First-principles data

At the ωB97M-V/SMD//B3LYP-D4 level, the second transition state in the aqueous cleavage of the Ga-O bond of Ga(OH)2(H2O)-OIn(OH)2(H2O) (a cluster model of an oxide of In, Ga, Zn or Sn, such as IGZO or ITO) by H3PO4 (3 further explicit waters, etchant at 1 mol/L, a path on which the metal first binds the new group; at this point: Ga-O breaks) shows a Wiberg bond order between the central Ga and the leaving O of 0.09.

According to ωB97M-V/SMD//B3LYP-D4, the transition state in the aqueous cleavage of the Ga-O bond of Ga(OH)2(H2O)-OSn(OH)3 (a cluster model of an oxide of In, Ga, Zn or Sn, such as IGZO or ITO) by water (3 further explicit waters, in pure water, hydrolysis; at this point: Ga-O breaks) has a Wiberg bond order between the central Ga and the leaving O of 0.09.